Calculated properties

With r2SCAN meta-GGA, we obtain for K2TlNpO6 (space group Fm-3m, cubic) a theoretical smallest direct gap of 1.14 eV and a theoretical electronic band gap E_g with SOC included of 0.78 eV.
With HSE06 hybrid DFT, we obtain for Sr3Pb3SnS8 (space group R-3m, rhombohedral) a theoretical smallest direct gap of 1.81 eV, a theoretical electronic band gap E_g with SOC included of 1.34 eV and a theoretical minimum direct band gap with spin-orbit coupling of 1.75 eV.
Calculations on AgMnPdO4 (space group Imma, orthorhombic) with HSE06 hybrid DFT yield a theoretical smallest direct gap of 1.90 eV.
With HSE06 hybrid DFT, we obtain for BaGe(AsO4)2 (space group C2/m, monoclinic) a theoretical smallest direct gap of 5.17 eV and a theoretical electronic band gap E_g with SOC included of 5.09 eV.
Calculations on Ba3Ca2Ge2N6 (space group C2/c, monoclinic) with HSE06 hybrid DFT yield a theoretical smallest direct gap of 2.80 eV and a theoretical electronic band gap E_g with SOC included of 2.62 eV.
With HSE06 hybrid DFT, we obtain for TlPaOBr4 (space group C2/m, monoclinic) a theoretical smallest direct gap of 3.49 eV, a theoretical electronic band gap E_g with SOC included of 3.05 eV and a theoretical minimum direct band gap with spin-orbit coupling of 3.28 eV.
With r²SCAN+rVV10, we obtain for Tl3La2AcS6 (space group C2/m, monoclinic) a theoretical smallest direct gap of 2.50 eV and a theoretical electronic band gap E_g with SOC included of 2.25 eV.
With HSE06 hybrid DFT, we obtain for Rb2BiNpTe4 (space group P2/m, monoclinic) a theoretical smallest direct gap of 1.83 eV.